Simulation summary

adsorbed F atom on the bare (100) surface of ZrN, coverage 0.73 per nm² / r2SCAN+rVV10 (remark: the program warned about an electronic state) / shortest bond from adsorbate F to surface Zr 1.97 Å
adsorbed SiF4 on a fluorinated monoclinic ZrO2 (-111) surface carrying 18.0 F atoms per nm², coverage 0.75 per nm², intact / r2SCAN+rVV10 (remark: the surface is metastable, as it has a lower form) / shortest bond from adsorbate F to surface Zr 2.64 Å / largest-magnitude change in Si-F bond length on adsorption (signed) 0.028 Å